Calculated properties

According to r2SCAN+rVV10, AlEt3 adsorbed on α-cristobalite SiO2(101) with 4.9 F per nm² (molecularly adsorbed at 0.61 per nm²) has a shortest bond from adsorbate Al to surface F of 2.23 Å and a largest adsorption-induced change in Al-C bond length of 0.013 Å.